DFT results

When a shorted capacitor of tetragonal (P4mm) BaTiO3 (001) between Ru(0001) electrodes (11 cation planes thick, ending in BaO, hcp Ru strained to fit the film, single domain) is calculated with LDA on r2SCAN+rVV10 geometries (remark: not checked against measurements; an interface reacted), the normal component of the electric field within the film (negative if directed against the polarisation) is 0.5 MV/cm.
When the short-circuited Mo(110)/Pca2_1-Hf₀.₅Zr₀.₅O₂(001)/Mo(110) heterostructure (8 cation planes thick, ordered alloy, bcc Mo strained to fit the film, single domain, polarization counted from cubic fluorite, with Sn in place of all the outermost cations at its top interface, polarized away from the top interface) is calculated with r2SCAN+rVV10 (remark: not checked against measurements; an interface reacted), the normal component of the electric field within the film (negative if directed against the polarisation) is -5.0 MV/cm.
We ran RPBE on r2SCAN+rVV10 geometries on the short-circuited W(110)/Pca2_1-Hf₀.₅Zr₀.₅O₂(001)/W(110) heterostructure (8 cation planes thick, ordered alloy, bcc W strained to fit the film, abrupt single-domain model, polarization counted from cubic fluorite, with Nb in place of all the outermost cations and 1/2 O added for each outermost cation at its top interface, polarized toward the top interface) (remark: not checked against measurements) and found that its normal component of the electric field within the film (negative if directed against the polarisation) is 0.7 MV/cm.
When an MFM capacitor at V = 0 (film: Pca21 Hf₀.₅Zr₀.₅O₂ (001), both electrodes: TiN (111) with N termination) (8 cation monolayers, ordered alloy, rock-salt TiN coherently strained to the film, ideal abrupt single-domain model, polarization with respect to cubic fluorite (Fm-3m), O-deficient top interface with 1/2 O missing per outermost cation, P toward the top interface) is calculated with RPBE on r2SCAN+rVV10 geometries (remark: not checked against measurements; an electrode reconstructed), the normal component of the electric field within the film (negative if directed against the polarisation) is 1.2 MV/cm.
We ran r2SCAN+rVV10 on a shorted capacitor of tetragonal (P4mm) BaTiO3 (001) on SrO-ended SrRuO3(001) and under SrO-ended SrVO3(001) (17 cation planes thick, ending in TiO2, cubic perovskite SrRuO3 and cubic perovskite SrVO3 strained to fit the film, abrupt single-domain model, polarized away from the top interface, reached by spontaneous reversal from the opposite polarity) (remark: not checked against measurements; sensitive to spin; a band edge is near the Fermi level in r2SCAN+rVV10, so carriers may spill into the film) and found that its normal component of the electric field within the film (negative if directed against the polarisation) is -1.1 MV/cm.
When the short-circuited W(110)/Pca2_1-HfO₂(001)/W(110) heterostructure (8 cation planes thick, bcc W strained to fit the film, abrupt single-domain model, polarization counted from cubic fluorite, with 1/2 N added for each outermost cation at its top interface, polarized away from the top interface) is calculated with TASK on r2SCAN+rVV10 geometries (remark: not checked against measurements), the normal component of the electric field within the film (negative if directed against the polarisation) is 2.2 MV/cm.
We ran RPBE on r2SCAN+rVV10 geometries on the short-circuited Hf(0001)/Pca2_1-Hf₀.₅Zr₀.₅O₂(001)/Hf(0001) heterostructure (single-domain ordered-alloy slab with 8 cation planes, hexagonal close-packed hafnium strained to match it, abrupt contacts, P = 0 for cubic fluorite) (remark: not checked against measurements; the electrode is strained by up to 5.1%) and found that its normal component of the electric field within the film (negative if directed against the polarisation) is 3.1 MV/cm.
When a short-circuited capacitor of tetragonal P4mm BaTiO₃(001) with VN(001) electrodes (16 cation planes thick, ending in TiO2 below and BaO above, rock-salt VN strained to fit the film, abrupt single-domain model, polarized away from the top interface) is calculated with PBEsol on r2SCAN+rVV10 geometries (remark: not checked against measurements; carriers spilled into the film in r2SCAN+rVV10, so barriers and fields reflect a pinned band edge, not the interface), the normal component of the electric field within the film (negative if directed against the polarisation) is 1.1 MV/cm.
We ran RPBE on r2SCAN+rVV10 geometries on a shorted capacitor of wurtzite Al0.67Sc0.33N (0001) between W(110) electrodes (8 cation planes thick, ordered alloy with zigzag chains of the rarer cation, bcc W strained to fit the film, abrupt single-domain model, with 1 N added for each outermost cation at its top interface, polarized toward the top interface) (remark: not checked against measurements) and found that its normal component of the electric field within the film (negative if directed against the polarisation) is 4.8 MV/cm.
We ran PBEsol on r2SCAN+rVV10 geometries on a shorted thin-film capacitor of wurtzite-structured Al₀.₆₇Sc₀.₃₃N(0001) with Ti-terminated TiN(111) as top and bottom electrodes (8 ML (cation planes), minority cation in zigzag chains, rocksalt TiN strained in-plane to the film, sharp interfaces, single domain, interfacial metal layer of the top electrode replaced by Ru, P pointing toward the top interface) (remark: not checked against measurements; the electrode is strained by up to 5.6%) and found that its normal component of the electric field within the film (negative if directed against the polarisation) is 5.7 MV/cm.
When a shorted capacitor of monoclinic (P21/c) Hf0.5Zr0.5O2 (001) between RuAl(110) electrodes (8 cation planes thick, ordered alloy, clamped to the polar phase's lattice, twofold axis a along the polar phase's long axis, CsCl-type RuAl strained to fit the film, abrupt single-domain model) is calculated with RPBE on r2SCAN+rVV10 geometries (remark: not checked against measurements), the abs(Ez) in the film is 0.0 MV/cm.
We ran r2SCAN+rVV10 on a shorted capacitor of polar (Pca21) ZrO2 (001) on Ti-ended TiN(111) and under Mo(110) (8 cation planes thick, rock-salt TiN and bcc Mo strained to fit the film, abrupt single-domain model, polarization counted from cubic fluorite, polarized toward the top interface) (remark: not checked against measurements) and found that its normal component of the electric field within the film (negative if directed against the polarisation) is 3.5 MV/cm.
When the short-circuited Mo(110)/Pca2_1-HfO₂(001)/Mo(110) heterostructure (8 cation planes thick, bcc Mo strained to fit the film, abrupt single-domain model, polarization counted from cubic fluorite, with 1/2 O added and 1/2 H added for each outermost cation at its top interface, polarized toward the top interface) is calculated with TASK on r2SCAN+rVV10 geometries (remark: not checked against measurements), the normal component of the electric field within the film (negative if directed against the polarisation) is -0.9 MV/cm.
We ran LDA on r2SCAN+rVV10 geometries on a shorted capacitor of polar (Pca21) Hf0.5Zr0.5O2 (001) between Cu(110) electrodes (8 cation planes thick, ordered alloy, fcc Cu strained to fit the film, abrupt single-domain model, polarization counted from cubic fluorite) (remark: not checked against measurements) and found that its normal component of the electric field within the film (negative if directed against the polarisation) is 2.4 MV/cm.
We ran LDA on r2SCAN+rVV10 geometries on ferroelectric t-BaTiO₃(001) (P4mm) between (001)-oriented platinum plates with no voltage across them (17 cation planes thick, ending in BaO, fcc Pt strained to fit the film, abrupt single-domain model, with Ca in place of all the outermost cations at its top interface, polarized away from the top interface, reached by spontaneous reversal from the opposite polarity) (remark: not checked against measurements) and found that its normal component of the electric field within the film (negative if directed against the polarisation) is 0.4 MV/cm.
We ran PBEsol on r2SCAN+rVV10 geometries on a shorted capacitor of polar (Pca21) Hf0.5Zr0.5O2 (001) on Ti-ended TiN(111) and under Au(111) (8 cation planes thick, ordered alloy, rock-salt TiN and fcc Au strained to fit the film, abrupt single-domain model, polarization counted from cubic fluorite, polarized away from the top interface) (remark: not checked against measurements; the film became distorted at an interface) and found that its normal component of the electric field within the film (negative if directed against the polarisation) is -10.6 MV/cm.
When an MFM capacitor at V = 0 (film: Pca21 Hf₀.₅Zr₀.₅O₂ (001), both electrodes: VN (111) with V termination) (film thickness 8 cation planes, ordered cation arrangement, misfit strain taken up by rock-salt VN, sharp interfaces, no domain walls, P measured from cubic fluorite) is calculated with PBEsol on r2SCAN+rVV10 geometries (remark: not checked against measurements), the normal component of the electric field within the film (negative if directed against the polarisation) is 2.6 MV/cm.
When an MFM capacitor at V = 0 (film: Pca21 Hf₀.₅Zr₀.₅O₂ (001), both electrodes: RuO₂ (100) with O termination) (10 cation planes thick, ordered alloy, rutile RuO2 strained to fit the film, abrupt single-domain model, polarization counted from cubic fluorite) is calculated with TASK on r2SCAN+rVV10 geometries (remark: not checked against measurements; sensitive to spin), the normal component of the electric field within the film (negative if directed against the polarisation) is -7.8 MV/cm.
When a shorted capacitor of polar (Pca21) ZrO2 (001) between Ti-ended TiN(111) electrodes (8 cation planes thick, rock-salt TiN strained to fit the film, abrupt single-domain model, polarization counted from cubic fluorite, with 1/2 O added and 1/2 H added for each outermost cation at its top interface, polarized away from the top interface) is calculated with LDA on r2SCAN+rVV10 geometries (remark: not checked against measurements; a band edge is near the Fermi level in r2SCAN+rVV10, so carriers may spill into the film), the normal component of the electric field within the film (negative if directed against the polarisation) is -2.7 MV/cm.
When a shorted capacitor of tetragonal (P4mm) PbTiO3 (001) between SrO-ended SrRuO3(001) electrodes (17 cation planes thick, ending in TiO2, cubic perovskite SrRuO3 strained to fit the film, abrupt single-domain model, with Nb in place of all the outermost cations at its top interface, polarized away from the top interface) is calculated with TASK on r2SCAN+rVV10 geometries (remark: not checked against measurements; sensitive to the k-mesh; carriers spilled into the film in r2SCAN+rVV10, so barriers and fields reflect a pinned band edge, not the interface), the normal component of the electric field within the film (negative if directed against the polarisation) is -1.7 MV/cm.
We ran PBEsol on r2SCAN+rVV10 geometries on a wurtzite Al₀.₆₇Sc₀.₃₃N(0001) thin-film capacitor with its top and bottom Pt(111) electrodes shorted together (8 cation planes thick, ordered alloy with zigzag chains of the rarer cation, fcc Pt strained to fit the film, abrupt single-domain model, with Ga in place of all the outermost cations at its top interface, polarized toward the top interface) (remark: not checked against measurements) and found that its normal component of the electric field within the film (negative if directed against the polarisation) is 2.6 MV/cm.
When a wurtzite ZnO(0001) thin-film capacitor with its top and bottom Ta(110) electrodes shorted together (8 cation planes, bcc Ta adopting the film's in-plane lattice, monodomain film) is calculated with LDA on r2SCAN+rVV10 geometries (remark: not checked against measurements; an electrode reconstructed; an interface reacted; a band edge is near the Fermi level in r2SCAN+rVV10, so carriers may spill into the film), the normal component of the electric field within the film (negative if directed against the polarisation) is 2.8 MV/cm.
We ran PBEsol on r2SCAN+rVV10 geometries on a shorted thin-film capacitor of wurtzite-structured ZnO(0001) with Hf-terminated HfN(111) as top and bottom electrodes (B1-phase HfN strained in plane to the film's lattice parameters, 8 cation layers in the film, monodomain) (remark: not checked against measurements; an interface reacted; sensitive to the k-mesh; a band edge is near the Fermi level in r2SCAN+rVV10, so carriers may spill into the film) and found that its normal component of the electric field within the film (negative if directed against the polarisation) is -0.9 MV/cm.
We ran PBEsol in Quantum ESPRESSO on r2SCAN+rVV10 geometries on a polar o-phase (Pca21) ZrO₂(001) capacitor with NiO₂-terminated LaNiO₃(001) top and bottom electrodes shorted together (cation-plane thickness 8, cubic LaNiO₃ perovskite electrodes strained to the film, idealized abrupt single-domain model, P measured from cubic fluorite) (remark: not checked against measurements; the electrode is strained by up to 5.7%; an electrode reconstructed; sensitive to spin; carriers spilled into the film in r2SCAN+rVV10, so barriers and fields reflect a pinned band edge, not the interface) and found that its normal component of the electric field within the film (negative if directed against the polarisation) is 0.0 MV/cm.